Simulation summary

HSE06 predicts that a neutral Pd vacancy defect (12-fold site) in Pd<sub>6</sub>Sn<sub>2</sub>Te [P-62m] (27-atom cell, from the pure elements) (remark: doubtful: it includes the strain energy of another functional's geometry) has a defect formation energy of 1.12 eV. HSE06 predicts that a neutral As-on-Na antisite in KNa2AsS4 [I-42m] (32-atom cell, from the pure elements) (remark: doubtful: it includes the strain energy of another functional's geometry) has a defect formation energy of 3.98 eV. HSE06 predicts that the neutral point defect V_{Ir} in Mo₅RuIrAl [Pmm2] (32-atom supercell, elemental reference states) (remark: doubtful: it includes the strain energy of another functional's geometry) has a defect formation energy of 4.57 eV. r²SCAN+D3(BJ) predicts that a neutral Ir vacancy defect in TiV<sub>2</sub>Ir [F-43m] (32-atom cell, from the pure elements) (remark: doubtful: the cells may be in different spin or electronic states, so their differences needn't come from the stated change) has a defect formation energy of 4.29 eV.